Simulation summary

[DFT (PBEsol)] Fe2SbAsS2 (P-1): a = 5.733 angstrom, unit-cell edge length b = 5.834 angstrom, lattice parameter c = 5.838 angstrom, crystal density = 6.859 g cm⁻³, mean nearest-neighbour (NN) spacing = 2.263 angstrom, shortest interatomic distance d_min = 2.170 angstrom
[AM05] Hf3S4Se2 (P-3m1), neutral S vacancy (site 2 of 2), 36-atom cell (remark: doubtful: the moment doesn't fit the electron count, so bands are partly filled on this k-mesh): net spin magnetisation per cell = 1.218 Bohr magnetons, largest single-site spin moment (m_max) = 0.292 Bohr magnetons
[r2SCAN meta-GGA] LiBSiO4 (I-4): calculated maximum bandgap in the neighbourhood of the Fermi energy = 7.401 eV, calculated electronic gap between occupied and empty levels = 7.401 eV
[r2SCAN meta-GGA] Sr2SeS(110) slab (P4/mmm), 12.4 Å thin film: surface formation energy = 0.42 J/m^2
[MACE-MPA-0 (machine-learned potential)] Ba2SrPbO (P4/mmm) (remark: doubtful: the cell and its end members may not have kept one structure): E_mix (ref. Ba3PbO and Sr3PbO, both Pm-3m) = 13.00 meV/atom
[r2SCAN meta-GGA] In3GaAs2Sb2(010) slab (Cm), 8.8 Å thin film: ionization potential = 4.95 eV
[DFT (PBE)] GeCrTe3, 2D sheet: largest single-site spin moment (m_max) = 2.849 Bohr magnetons
[DFT (PBE)] zinc-blende GaAs(110) slab, 4.1 Å thin film: electron affinity = 3.74 eV; vs experimental value: electron affinity = 4.07 eV (single crystal, (110) face, photoelectric threshold minus gap)
[PBEsol+D3] Al3B5N8 (Cm), Zn substituting for Al (site 1 of 3), 1 in 6 (remark: doubtful: it includes the strain energy of another functional's geometry): substitution energy = 3.66 eV
[DFT (PBE)] NbMnP(010) slab (Pnma), 3.6 Å thin film: near-Fermi-level density of states (DOS, window half-width ≈ 0.2 eV) = 0.778 states/eV per atom, spin polarization P close to the Fermi level = -5.05 %, largest single-site spin moment (m_max) = 1.954 Bohr magnetons
[MACE-MPA-0 (machine-learned potential)] Fe2RhCo (Cmcm): bulk modulus K = 207 GPa
[PBE+D3(BJ)] NbWS3Se (P3m1), neutral W self-interstitial, (0001) biaxial strain ε = +2%, 24-atom cell, relative to the pure elements (remark: doubtful: the cells may differ in a second way, such as a distortion that only some of them made, so their differences needn't come from the stated change): ΔE_f = 0.24 eV